* gas-phase reaction Ni2Cl4 → 2 NiCl2: r²SCAN-D4//PBE0-D3(BJ) (remark: not checked against measurements; a ground state's spin is unsure) dissociation enthalpy at 298 K 127.8 kJ/mol
* Al (space group Fm-3m), substitutional Ge (Al site) at the 1/2⟨110⟩ dislocation of edge character, b = 1/2⟨110⟩, ξ ∥ ⟨112⟩, (111) glide plane, defect repeated periodically every 9.8 Å along the line: PBEsol (remark: the same calculation in r2SCAN missed its lab check) binding energy to the dislocation (positive if they attract) 0.13 eV
* ZnInGaO4 (space group R3m), Li_Zn center: HSE06 (remark: this charge state isn't settled) distance from the Li atom to its nearest neighbour, O (charge +2) 1.87 Å, displacement of the Li atom from the lattice site (charge +2) 0.51 Å, distance from the Li atom to its nearest neighbour, O (charge -1) 1.99 Å, displacement of the Li atom from the lattice site (charge -1) 0.01 Å
* aqueous reaction of HF with Zr(OH)3-NHZr(OH)3 (a model cluster for the oxidised surface of zirconium nitride) that breaks the Zr–N bond, 3 additional explicit water molecules, 1 M etchant, pathway in which the metal first binds the incoming group: r²SCAN-D4/SMD//B3LYP-D4 (remark: this method missed its lab check; includes the metal's uptake of water; the metal may hold too few waters; forms with a further bridge, which can be much lower, were left out) Gibbs energy of the reactant complex relative to the separated reactants (25 °C) -138.7 kJ/mol, Gibbs energy of the first transition state relative to the separated reactants (Zr-F forms, 25 °C) -117.5 kJ/mol, Gibbs energy of the intermediate relative to the separated reactants (with the bond whole and a new group other than water on the metal, 25 °C) -168.3 kJ/mol, Gibbs energy of the product complex relative to the separated reactants (25 °C) -222.6 kJ/mol
* GaF3(01-12) at its fivefold site, reaction Ga* + 3 F* + Hacac(g) → Ga vacancy + GaF2(acac)(g) + HF(g) at a top Ga atom (originally bonded to 5 F), 2.01 nm² cell: RPBE//r²SCAN+rVV10 (remark: r2SCAN+rVV10 missed its lab check on which materials etch) overall reaction energy per atom removed 1.55 eV
* amorphous Al2O3 surface bearing 7.2 OH groups per nm², H2 adsorbed on a full inhibitor layer of (dimethylamino)trimethylsilane (bound by SiMe3(NMe2) + H* → SiC3H9* + C2H7N; 2.7 per nm²), lateral cell area 1.11 nm², under 10 Pa of gas: transition-state theory on r²SCAN+rVV10 (remark: this method missed its lab check on layers' densities and losses; one patch of a glass that a learned potential made; the slab has a lower form) log10 of the equilibrium fractional coverage by the intact molecule, ignoring reactions (250 °C) -7.2
* dissociation of gaseous CF3CHFCHF2⁺ into CF3CHFCHF and F⁺, parent molecule: 1,1,1,2,3,3-hexafluoropropane: ωB97M-V//ωB97X-D3(BJ) (remark: not checked against measurements) dissociation energy at 0 K 10.68 eV
* HP-LaPdSn, crystal structure from r2SCAN: r²SCAN + SOC + Boltzmann transport with a constant mean free path (remark: the same calculation in r2SCAN missed its lab check; so anisotropic that a polycrystal's value can lie far from the mean) apparent carrier density from the size of the mean Hall coefficient at 295 K 0.591 ×10²² cm⁻³, Hall mobility at 295 K per nm of mean free path 2.31 cm²/(V s)
* cubic diamond (C), nearest-neighbor O_C–V_C pair, charge -1, spin 3/2, about Cs symmetry, nucleus: C with 4 C at 1.53 to 1.55 Å, 6.6 Å from the atom with the most spin: r²SCAN on HSE06 geometries (remark: the ground state is unsure) net spin on the atom (in its Voronoi cell) 0.031 electrons
* Hf(NMe2)4 adsorbed on a free monolayer of h-BN, adsorbed without dissociation, 0.74/nm²: r²SCAN+rVV10 (remark: not checked against measurements) adsorption energy (negative if bound) -0.65 eV
* sinoite (Si2ON2), Cd_Si center, each chemical potential set to the energy per atom of the pure element: rev-vdW-DF2 with HSE06 band edges (remark: not converged with the cell's size; not checked against measurements) formation energy with Fermi level in mid gap 5.99 eV, most stable charge with Fermi level in mid gap -2 e
* pristine Cu(111), tetraisopropoxohafnium adsorbed on a full inhibitor layer of acetylacetone (enol) (bound by Hacac → C5H7O2* + ½ H2; 2.7 per nm²), 1.48 nm² surface unit cell: r²SCAN+rVV10 (remark: the inhibitors move aside, over an unknown barrier) shortest distance from the molecule's Hf to an inhibitor's O 2.20 Å, height of the precursor's Hf above the undisturbed layer's top heavy atom 1.9 Å, net Bader charge of the adsorbed molecule -0.01 e
* transfer of CH2CHCH2 from adsorbed Co(CH2CHCH2) to the Co/Si-terminated CoSi(100) surface, leaving Co*: harmonic transition-state theory on rev-vdW-DF2 (remark: this method missed its lab check on barriers; DFT didn't follow the whole path) log10 of the forward rate constant in s⁻¹ (200 °C) -0.2, log10 of the forward rate constant in s⁻¹ (300 °C) 2.1, log10 of the forward rate constant in s⁻¹ (400 °C) 3.6, log10 of the backward rate constant in s⁻¹ (300 °C, per site at unit coverages) 7.6
* the reaction ZrCl3* → ZrCl2* + Cl* on Si-terminated ZrSi2(021) (axes c < a < b): harmonic transition-state theory on RPBE//rev-vdW-DF2 log10 of the forward rate constant in s⁻¹ (200 °C) 2.7, log10 of the forward rate constant in s⁻¹ (300 °C) 4.5, log10 of the forward rate constant in s⁻¹ (400 °C) 5.7, log10 of the backward rate constant in s⁻¹ (300 °C, per site at unit coverages) 4.3
* monoclinic (P21/c) Hf0.5Zr0.5O2 with Gd on 6.25% and Sc on 6.25% of cation sites and compensating vacancies on 3.12% of O sites, 0 GPa, Hf14Zr14Gd2Sc2O62 quasirandom supercell, single configuration: r²SCAN+rVV10 density 7.613 g/cm³, effective polar phonon frequency 342 cm-1
* Al0.75Sc0.25N (wurtzite), Hf content 6.25% of cation sites, compensating cation vacancies 2.08% of cation sites, (0001) growth plane, -2% biaxial strain, disorder represented by a single quasi-random Al32Sc12Hf3N48 supercell: r²SCAN+rVV10 density 4.023 g/cm³, effective polar phonon frequency (perpendicular to c) 627 cm-1, effective polar phonon frequency (along c) 477 cm-1
* Ru in place of one Ni atom 1.7 Å below the Ni/Si-terminated NiSi(111) surface, axes b < a < c: RPBE on rescaled rev-vdW-DF2 geometries (remark: the same calculation in rev-vdW-DF2 missed its lab check on pure metals) substitution energy (Ru taken from solid Ru, Ni returned to ferromagnetic solid Ni) -0.22 eV, segregation energy (from the like site 4.0 Å deep, negative if this site is favored) -0.22 eV
* Ru (space group P63/mmc), freestanding 1.07 nm thick membrane with (0001) surface orientation, made, slab of 5 atomic layers, ordered O adlayer (7.9 atoms/nm²) on the top surface: RPBE on rescaled r²SCAN geometries (remark: this method missed its lab check on elements' work functions) work function (mean of the top and bottom faces) 5.18 eV
* dried amorphous SiO2 with 1.4 × 10¹⁴ free OH/cm² and strained, exposed surface Si, MoO2Cl2 adsorbed on a full inhibitor layer of aniline (bound by aniline → C6H6N* + H*; 1.4 per nm²), less one molecule per cell,, lateral cell area 1.45 nm², under 10 Pa of gas: transition-state theory on optB88-vdW//r²SCAN+rVV10 (remark: not checked against measurements; one patch of a glass that a learned potential made; the slab has a lower form; with estimated vibrations) log10 of the equilibrium fractional coverage by the intact molecule, ignoring reactions (400 °C) -7.4
* pristine Mo(110), TaCl5 adsorbed on a full inhibitor layer of aniline (bound by aniline → C6H6N* + ½ H2; 2.6 per nm²), less one molecule per cell,, 1.54 nm² surface unit cell: transition-state theory on r²SCAN+rVV10 (remark: not checked against measurements; with estimated vibrations) Arrhenius activation energy of molecular desorption (400 °C) 3.74 eV, log10 of the prefactor of molecular desorption in s⁻¹ (400 °C) 17.6, log10 of the rate constant of molecular desorption in s⁻¹ (250 °C) -18.4, log10 of the rate constant of molecular desorption in s⁻¹ (400 °C) -10.3, log10 of the rate constant of molecular desorption in s⁻¹ (550 °C) -5.3
* otherwise hydrogen-terminated 4H-SiC(0001) surface with steps one bilayer high, reaction SiCl4(g) → SiCl3* + Cl* (dissociative adsorption; SiCl3 goes to the C atom and Cl to the Si atom) at an atom of a step's edge and the lower terrace's nearest (bare C and bare Si), surface cell area 2.62 nm²: transition-state theory on r²SCAN+rVV10 (remark: this method missed its lab check on barriers) log10 of the rate of crossing the barrier in s⁻¹ (from the gas at 1 Torr, per free site, 1100 °C) 1.7, log10 of the rate of crossing the barrier in s⁻¹ (from the gas at 1 Torr, per free site, 1350 °C) 1.7, log10 of the rate of crossing the barrier in s⁻¹ (from the gas at 1 Torr, per free site, 1600 °C) 1.8
* pristine W(110), HfCl4 adsorbed on a full inhibitor layer of tris(dimethylamino)(methyl)silane (bound by SiMe(NMe2)3 → SiC5H15N2* + C2H6N*; 1.3 per nm²), less one molecule per cell,, 1.48 nm² surface unit cell: transition-state theory on optB88-vdW//r²SCAN+rVV10 (remark: not checked against measurements; with estimated vibrations) Arrhenius activation energy of molecular desorption (250 °C) 2.88 eV, log10 of the rate constant of molecular desorption in s⁻¹ (150 °C) -16.0, log10 of the rate constant of molecular desorption in s⁻¹ (250 °C) -9.4, log10 of the rate constant of molecular desorption in s⁻¹ (350 °C) -5.0
* gaseous CF2ICF2I, name: tetrafluoro-1,2-diiodoethane: ωB97M-V without VV10//ωB97X-D3(BJ) (remark: not checked against measurements) mean static electronic polarizability 14.7 Å³
* Ruddlesden-Popper Sr3Ti2O7 with 2 Pb for Sr in 2 formula units, lowest arrangement found, stress-free, space group P-1, the ideal Ruddlesden-Popper cell's axes a ≤ b, single domain at 0 K and fixed strain: r²SCAN+rVV10 with PBEsol's Born charges and ε∞ (remark: this method missed its lab check) mean static permittivity 86.4, static permittivity along a 144, static permittivity along b 51.2, static permittivity along c 64.0
* Ni + In system (two neutral atoms in free space), lowest electronic state found, head-on collision, vs. center-of-mass energy: scalar-relativistic LDA (remark: not checked against measurements) distance of closest approach (at 1 eV) 1.760 Å, distance of closest approach (at 3 eV) 1.685 Å, distance of closest approach (at 10 eV) 1.533 Å, distance of closest approach (at 30 eV) 1.337 Å, distance of closest approach (at 100 eV) 1.088 Å, distance of closest approach (at 300 eV) 0.848 Å
* 4-layer stack of InSe in AbbA CaaC AccA CaaC stacking, stacking written from the bottom layer up, anion sites capitalized: r²SCAN+rVV10 (remark: not checked against measurements) share of the conduction band minimum on layer 1 from the bottom 21 %, share of the conduction band minimum on layer 2 from the bottom 30 %, share of the conduction band minimum on layer 3 from the bottom 30 %, share of the conduction band minimum on layer 4 from the bottom 19 %
* the gas-phase reaction Zr(nBu)(NMe2)3 → Zr(NMe2)3 + nBu: PBE0-D3(BJ) (remark: not checked against measurements) bond dissociation enthalpy at 298 K 278.6 kJ/mol, reaction entropy at 298 K and 1 bar 196 J/(mol K)
* substitution of Ti by Si at the coherent interface formed by C54 TiSi2(001) and the O-terminated (0001) surface of α-quartz SiO2, substituting for Ti on the interface plane, one antisite atom per 0.59 nm², matched at 1:1 surface cells, rotated by 0.1°, SiO2 strained by -2.9% and -3.4%, with a the shortest axis and c the longest: r2SCAN (remark: not checked against measurements; an idealized interface, with no sites tried inside the SiO2; the antisite atom relaxes over 1 Å off that site) segregation energy from a substitutional site in bulk TiSi2 (negative if bound) -1.47 eV
* V_O containing one H in amorphous In_2Ga_3Zn_1O_x, at EF = E_CBM, against ½O2 and ½H2: HISS (remark: a learned potential made the glass; not checked against measurements; some of its traps are shallow in r2SCAN, and may ionise in a larger cell) standard deviation over sites of the formation energy (charge -1) 0.61 eV
* atomic F adlayer on Rh(111), 1.01 nm² surface supercell: rev-vdW-DF2 (remark: the surface itself rearranges) mean formation energy per adsorbate (17.9 per nm², against F2(g)) -1.78 eV
* diamond cubic Si (space group Fd-3m), Zn on Si's site next to a vacancy of Si, charge -1, spin 1/2, about Cs symmetry, nucleus: Si with 3 Si at 2.36 to 2.40 Å and 1 Zn at 2.72 Å, 4.13 Å from the atom with the most spin, mean of 2 alike: HSE06 net spin on the atom (in its Voronoi cell) 0.045 electrons, net s spin on the atom (in its PAW sphere) 0.006 electrons, net p spin on the atom (in its PAW sphere) 0.015 electrons
* TiN(111) slab capped by a complete O plane in place of the next N plane, with one O–H bond per three capping O atoms, F atom (bonded to B; accepting an H bond from O; one of 3 alike) of intact adsorbed BF3, adsorbed at an areal density of 1.08/nm²: r²SCAN+rVV10 (remark: an idealized termination) bond length F-B 1.39 Å, hydrogen-bond length from H to its acceptor (accepted from O) 1.76 Å, height above the adsorbate-free surface's top heavy atom 2.0 Å